First-principles data

rock salt AlN with Zn on 6.25% of the cation sites and compensating vacancies on 2.08% of the N sites (stress-free, one quasi-random Al45Zn3N47 cell) was studied in GGA-PBEsol (remark: the same calculation in r2SCAN+rVV10 missed its lab check), where its relative energy (wurtzite phase = 0) equals 201.1 meV per formula unit.
rs-Al₀.₆₇Sc₀.₃₃N with 18.8% Hf and 6.25% charge-compensating vacancies on the cation sites (0 GPa, Al₂₀Sc₁₆Hf₉N₄₈ quasirandom supercell, single configuration) was studied in HSE06 on r2SCAN+rVV10 geometries (remark: the same calculation in r2SCAN+rVV10 missed its lab check), where its relative energy (wurtzite phase = 0) equals -36.7 meV per formula unit.